First-principles data

According to GGA-PBE, orthorhombic Ge₂SiC (space group Pmm2) (+1% strain applied along the [010] axis) has a minimum optical phonon frequency ω_min at the Γ point (imaginary modes negative) of 128.8 cm-1. At the r²SCAN level, 2H-CuGaO₂ (space group P6₃/mmc) ((0001)-plane biaxial strain: +1%) shows a minimum optical phonon frequency ω_min at the Γ point (imaginary modes negative) of 52.63 cm-1, a mean high-frequency relative permittivity of 5.426 and a mean long-wavelength refractive index of 2.329. According to rVV10, Ga4TeSe3 (space group P3m1) (+0.75% uniaxial strain along [11-20]) has a minimum optical phonon frequency ω_min at the Γ point (imaginary modes negative) of 16.35 cm-1. At the PET-OMAD-S (machine-learned potential) level, monoclinic Ti₂SiGe (space group P2/m) shows a minimum optical phonon frequency ω_min at the Γ point (imaginary modes negative) of 127.0 cm-1. At the MACE-MPA-0 (machine-learned potential) level, cubic Cr₃Pb (space group Pm3̄n) shows a minimum optical phonon frequency ω_min at the Γ point (imaginary modes negative) of 52.53 cm-1. According to PET-MAD-S 1.6 (machine-learned potential), orthorhombic HfVNbN₃ (space group Imm2) has a minimum optical phonon frequency ω_min at the Γ point (imaginary modes negative) of -149.5 cm-1. According to MACE-MPA-0+D3(BJ) (machine-learned potential), trigonal In₂SSe₂ (space group P3m1) has a minimum optical phonon frequency ω_min at the Γ point (imaginary modes negative) of -41.42 cm-1. At the GGA-PBEsol level, trigonal Al₃AsBi₂ (space group P3m1) shows a minimum optical phonon frequency ω_min at the Γ point (imaginary modes negative) of 28.73 cm-1. According to rigid-ion Morse (force field), trigonal Mg₂SiO₄ (space group P3̄m1) (+1% strain applied along the [0001] axis) has a minimum optical phonon frequency ω_min at the Γ point (imaginary modes negative) of 105.7 cm-1. According to GGA-PBEsol, CSiO4 (space group F-43m) has a minimum optical phonon frequency ω_min at the Γ point (imaginary modes negative) of -214.4 cm-1, a mean high-frequency relative permittivity of 2.327, a mean long-wavelength refractive index of 1.526 and a birefringence (ne − no) of 0.000. At the PET-OMat-S (machine-learned potential) level, orthorhombic Co₂RhAl (space group Immm) shows a minimum optical phonon frequency ω_min at the Γ point (imaginary modes negative) of 69.17 cm-1. At the MACE-MPA-0 (machine-learned potential) level, tetragonal SrCaNb₂O₆ (space group P4/mmm) shows a minimum optical phonon frequency ω_min at the Γ point (imaginary modes negative) of -157.8 cm-1. At the r2SCAN+SOC level, hexagonal CdSe shows a minimum optical phonon frequency ω_min at the Γ point (imaginary modes negative) of 33.94 cm-1. According to revPBE, hexagonal diamond Si (space group P63/mmc) has a minimum optical phonon frequency ω_min at the Γ point (imaginary modes negative) of 107.4 cm-1. According to PET-MAD-S 1.6 (machine-learned potential), an atomically thin sheet of BiSbTe₃ has a minimum optical phonon frequency ω_min at the Γ point (imaginary modes negative) of 40.16 cm-1. According to MACE-MPA-0 (machine-learned potential), tetragonal Sr₃SnTiO₇ (space group I4mm) has a minimum optical phonon frequency ω_min at the Γ point (imaginary modes negative) of -133.6 cm-1. At the PET-MAD-S 1.6 (machine-learned potential) level, hexagonal Nb₆AlSiC₄ (space group P6̄m2) shows a minimum optical phonon frequency ω_min at the Γ point (imaginary modes negative) of 74.88 cm-1. According to GGA-PBEsol, t-HfO₂ ((110)-plane biaxial strain: -1%) has a minimum optical phonon frequency ω_min at the Γ point (imaginary modes negative) of 104.8 cm-1. According to r²SCAN, rhombohedral RbBiF₆ (space group R3̄) has a minimum optical phonon frequency ω_min at the Γ point (imaginary modes negative) of 74.30 cm-1, a mean high-frequency relative permittivity of 2.218, a mean long-wavelength refractive index of 1.489 and a birefringence (ne − no) of 0.018. At the GGA-PBE level, rhombohedral CdHgSeTe (space group R3m) shows a minimum optical phonon frequency ω_min at the Γ point (imaginary modes negative) of 25.97 cm-1. At the PET-MAD-S 1.6 (machine-learned potential) level, cubic InN (space group F4̄3m) ((111)-plane biaxial strain: +1%) shows a minimum optical phonon frequency ω_min at the Γ point (imaginary modes negative) of 446.8 cm-1. According to r²SCAN, tetragonal ZrO₂ (space group P4₂/nmc) (at p = 2.5 GPa) has a minimum optical phonon frequency ω_min at the Γ point (imaginary modes negative) of 118.2 cm-1. According to SevenNet-l3i5+D3(BJ) (machine-learned potential), rhombohedral InAlO₃ (space group R3m) ([0001] axis strained by +1.6%, remaining dimensions unchanged) has a minimum optical phonon frequency ω_min at the Γ point (imaginary modes negative) of 171.1 cm-1. At the r²SCAN level, monoclinic SnSi₅Ge₆ (space group C2) ((010)-plane biaxial strain: +2%) shows a minimum optical phonon frequency ω_min at the Γ point (imaginary modes negative) of 83.88 cm-1.